Computed values

r²SCAN molecular dynamics predicts that the recoil ejection of AlF from the surface of clean Al(111) surface after addition of 7.3 F/nm² (kick along the outward normal to the group AlF as a whole with ligands that it shared with its neighbours, which has 7 Al-Al and 1 F-Al bonds to the surface and whose Al lies 4.69 Å below the highest atom, 0.83 nm² cell at 0 K) (remark: not checked against measurements) has a residual outward E_trans of escaped AlF (est., E_recoil = 5.364 eV) of 0.12 eV, a residual outward E_trans of escaped AlF (est., E_recoil = 5.659 eV) of 0.36 eV and a residual outward E_trans of escaped AlF (est., E_recoil = 6.135 eV) of 0.83 eV.